Simulation summary

Sc2GaAlO6 (R3) | TPSS | energy of mixing from Ga3AlO6 and Sc3AlO6 in the R3 structure: 7.719 meV/atom
ScGa2AlO6 (R3) | DFT-PBEsol | energy of mixing from Ga3AlO6 and Sc3AlO6 in the R3 structure: 14.55 meV/atom